first activated complex formed as HCl splits the aluminum–oxygen bond of Al(OH)2(H2O)-OAl(OH)2(H2O) (a cluster mimicking Al2O3) in aqueous solution, 3 further explicit waters, etchant at 1 mol/L, its parts already together, a path on which the metal first binds the new group; at this point: Al-Cl forms and H transfer by B3LYP-D4/C-PCM -> d(Al–O) for the bond to the leaving group 1.829 Å, magnitude of the imaginary wavenumber 587 1/cm, incipient Al–Cl bond length 2.638 Å, ∠(incoming group···central atom–leaving group) 84 degrees